Simulation summary

crystal	symmetry	functional	result
SnCdSe₃	C222₁, #20	r2SCAN+rVV10	calculated smallest direct band-gap energy E_g,dir 1.38 eV
Ca₁₁Li₂Si₄S₁₄	P-3m1, #164	hybrid DFT (HSE06)	calculated smallest direct band-gap energy E_g,dir 1.63 eV
NaH	F-43m, #216	hybrid DFT (HSE06)	calculated smallest direct band-gap energy E_g,dir 5.38 eV
Rb₂Ge₂O₃	R-3m, #166	r2SCAN+rVV10	calculated smallest direct band-gap energy E_g,dir 1.50 eV
Zn3In2As2Se2S	Imm2	DFT (r2SCAN)	calculated smallest direct band-gap energy E_g,dir 0.69 eV
Rb3ReO5	P-421m	r2SCAN0	calculated smallest direct band-gap energy E_g,dir 5.08 eV; theoretical density 5.09 g/cc; E_compound − E_competing phases 8 meV/atom
Ga7AlSb4As4	Pm	hybrid DFT (HSE06)	calculated smallest direct band-gap energy E_g,dir 0.62 eV
KInThCl6	P-62c	hybrid DFT (HSE06)	calculated smallest direct band-gap energy E_g,dir 3.61 eV
AuPtAgO₄	P2/m, #10	hybrid DFT (HSE06)	calculated smallest direct band-gap energy E_g,dir 0.88 eV
VPt₂O₆	C2/m, #12	r2SCAN+U	calculated smallest direct band-gap energy E_g,dir 0.80 eV; calculated E_g^SOC 0.79 eV
Bi₃LuO₆	Pc, #7	hybrid DFT (HSE06)	calculated smallest direct band-gap energy E_g,dir 3.81 eV
CuLiO₂	I4₁/amd, #141	r2SCAN+U	calculated smallest direct band-gap energy E_g,dir 0.80 eV
RbHf2TaO7	Pnma	r2SCANh	calculated smallest direct band-gap energy E_g,dir 5.86 eV; theoretical density 7.10 g/cc; E_compound − E_competing phases 75 meV/atom
PbHfF6	Cmme	hybrid DFT (HSE06)	calculated smallest direct band-gap energy E_g,dir 6.63 eV
InYS₂	R-3m, #166	hybrid DFT (HSE06)	calculated smallest direct band-gap energy E_g,dir 2.75 eV; calculated E_g^SOC 1.53 eV
CdZn2O3	Cc	hybrid DFT (HSE06)	calculated smallest direct band-gap energy E_g,dir 1.72 eV